First-principles data

According to r2SCAN, MgNiAl3 (No. 11) has a plasma frequency of 5.81 eV, a rms Fermi velocity of 7.91 ×10⁵ m/s, a resistivity times mean free path of 12.2 ×10⁻¹⁶ Ω m², a lowest plasma frequency of 4.78 eV, a highest plasma frequency of 6.60 eV and a resistivity times mean free path along best axis of 9.52 ×10⁻¹⁶ Ω m².
According to r2SCAN, Sc13Mg2 (No. 2) has a plasma frequency of 1.53 eV, a rms Fermi velocity of 1.44 ×10⁵ m/s, a resistivity times mean free path of 32.9 ×10⁻¹⁶ Ω m², a lowest plasma frequency of 1.39 eV, a highest plasma frequency of 1.66 eV and a resistivity times mean free path along best axis of 28.8 ×10⁻¹⁶ Ω m².
At the r2SCAN level, Mg2Zn3Ga4 (Fmmm) shows a plasma frequency of 7.76 eV, a rms Fermi velocity of 11.3 ×10⁵ m/s, a resistivity times mean free path of 9.74 ×10⁻¹⁶ Ω m², a lowest plasma frequency of 6.74 eV, a highest plasma frequency of 8.59 eV and a resistivity times mean free path along best axis of 8.44 ×10⁻¹⁶ Ω m².
At the r2SCAN level, Mg3Ga4Al2 (No. 12) shows a plasma frequency of 4.90 eV, a rms Fermi velocity of 8.19 ×10⁵ m/s, a resistivity times mean free path of 18.2 ×10⁻¹⁶ Ω m², a lowest plasma frequency of 3.65 eV, a highest plasma frequency of 5.59 eV and a resistivity times mean free path along best axis of 14.3 ×10⁻¹⁶ Ω m².
According to r2SCAN, Sr2NiIr3Sn4 (No. 115) has a plasma frequency of 3.63 eV, a rms Fermi velocity of 3.99 ×10⁵ m/s, a resistivity times mean free path of 16.4 ×10⁻¹⁶ Ω m², a lowest plasma frequency of 2.00 eV, a highest plasma frequency of 4.21 eV and a resistivity times mean free path along best axis of 12.3 ×10⁻¹⁶ Ω m².
According to r2SCAN, Fe2AlSi (No. 123) has a plasma frequency of 5.11 eV, a rms Fermi velocity of 4.07 ×10⁵ m/s, a resistivity times mean free path of 8.95 ×10⁻¹⁶ Ω m², a lowest plasma frequency of 4.73 eV, a highest plasma frequency of 5.29 eV and a resistivity times mean free path along best axis of 8.50 ×10⁻¹⁶ Ω m².
At the r²SCAN+rVV10 level, BiPt4Te8 (No. 166) shows a plasma frequency of 3.02 eV, a rms Fermi velocity of 5.49 ×10⁵ m/s, a resistivity times mean free path of 34.1 ×10⁻¹⁶ Ω m², a lowest plasma frequency of 2.81 eV, a highest plasma frequency of 3.41 eV and a resistivity times mean free path along best axis of 28.7 ×10⁻¹⁶ Ω m².
At the r2SCAN level, Ag5Zn2Al2 (No. 2) shows a plasma frequency of 6.64 eV, a rms Fermi velocity of 10.8 ×10⁵ m/s, a resistivity times mean free path of 12.5 ×10⁻¹⁶ Ω m², a lowest plasma frequency of 6.36 eV, a highest plasma frequency of 6.91 eV and a resistivity times mean free path along best axis of 11.8 ×10⁻¹⁶ Ω m².
At the r2SCAN level, Ba2Sr2Mg (No. 139) shows a plasma frequency of 2.31 eV, a rms Fermi velocity of 3.63 ×10⁵ m/s, a resistivity times mean free path of 35.8 ×10⁻¹⁶ Ω m², a lowest plasma frequency of 1.79 eV, a highest plasma frequency of 2.53 eV and a resistivity times mean free path along best axis of 29.5 ×10⁻¹⁶ Ω m².
At the r2SCAN level, Ti6AlSn (No. 187) shows a plasma frequency of 2.42 eV, a rms Fermi velocity of 2.41 ×10⁵ m/s, a resistivity times mean free path of 22.1 ×10⁻¹⁶ Ω m², a lowest plasma frequency of 2.08 eV, a highest plasma frequency of 2.98 eV and a resistivity times mean free path along best axis of 14.4 ×10⁻¹⁶ Ω m².
According to r²SCAN+rVV10, Rb3Pu2HfTe6 (No. 12) has a plasma frequency of 0.54 eV, a rms Fermi velocity of 0.71 ×10⁵ m/s, a resistivity times mean free path of 149 ×10⁻¹⁶ Ω m², a lowest plasma frequency of 0.17 eV, a highest plasma frequency of 0.83 eV and a resistivity times mean free path along best axis of 66.2 ×10⁻¹⁶ Ω m².
At the r2SCAN level, La2PtAl3 (R-3m) shows a plasma frequency of 4.13 eV, a rms Fermi velocity of 5.45 ×10⁵ m/s, a resistivity times mean free path of 16.8 ×10⁻¹⁶ Ω m², a lowest plasma frequency of 3.96 eV, a highest plasma frequency of 4.44 eV and a resistivity times mean free path along best axis of 14.7 ×10⁻¹⁶ Ω m².